Compound  System  Functional  Energy of mixing from AgBiCl4 and NaBiCl4 as such sheets [meV/atom]
NaAgBi2Cl8  sheet  DFT-PBEsol  0.208